DFT results

PBE0-D3(BJ) predicts that gaseous WI5 has a shortest W-I distance (centre to ligand) of 2.547 Å, a longest W-I distance (centre to ligand) of 2.655 Å, an intrinsic atomic orbital charge on the central W of 0.69 e and a Bader charge on the central W of 1.46 e.
ωB97X-D3(BJ) predicts that gaseous WI5⁺ (singlet, cation of: tungsten pentaiodide) (remark: a ground state's spin is unsure; the ion may have a lower form) has a shortest W-I distance (center to ligand) of 2.507 Å, a longest W-I distance (center to ligand) of 2.656 Å, a smallest I-W-I angle of 80 degrees and a largest I-W-I angle of 159 degrees.